Computed values

the Ir monomer at an A step (square microfacet) on Pt(111) was studied in DFT-PBEsol (remark: functionals disagree on its spin), where its distance to the nearest Pt atom (at the step's foot) equals 2.53 Å, its Bader charge (at the step's foot) equals 0.11 e and its magnitude of its Hirshfeld spin moment (at the step's foot) equals 0.00 μB.